When SrMgInAl$_{2}$ (space group Imm2) is calculated with DFT (r2SCAN), the ρ(300 K) is 15.4 uOhm cm.
We ran DFT (r2SCAN) on YSc2Rh3Ni6 (space group C2/m) and found that its net magnetization is 0.28 μB/atom.
We ran DFT-LDA on Mg$_{2}$Sc$_{2}$Cu (space group I4/mmm) (-1.5% uniaxial strain along [100], other dimensions held) and found that its electronic density of states near the Fermi level (within about 0.2 eV) is 0.945 states/eV per atom.
When MgInGaO4 (space group R3m) is calculated with rVV10, the computed E$_{g}$^dir is 2.158 eV.
We ran DFT (PBEsol) on BaMgHg$_{2}$Al$_{2}$ (space group P$\bar{3}$m1) and found that its electronic density of states near the Fermi level (within about 0.2 eV) is 0.433 states/eV per atom.
We ran PET-MAD-S 1.6 (machine-learned potential) on Al$_{6}$SbAsTe$_{4}$ (space group C2/m) and found that its modulus of rigidity (Hill average) is 42.75 GPa, its E$_{VRH}$ is 105.3 GPa, its frequency of the highest optical mode at Γ in the computed cell is 309.4 1/cm, its mixing energy relative to Al$_{3}$SbTe$_{2}$ and Al$_{3}$AsTe$_{2}$ in the Immm structure is 2.354 meV atom⁻¹, its ν$_{H}$ is 0.232 and its longitudinal wave velocity of the polycrystalline aggregate is 4.854 km s⁻¹.
We ran WC on delafossite YCuO$_{2}$ (space group R$\bar{3}$m) (+2.4% biaxial strain in the (0001) plane, other dimensions held) and found that its strain energy per atom is 13.02 meV atom⁻¹ and its average in-plane stress (σ$_{xx}$ + σ$_{yy}$)/2 (tensile > 0) is 5.502 GPa.
When IrAl7 (space group Cmmm) is calculated with DFT (PBEsol), the average volume per atom is 15.1 Å³ per atom.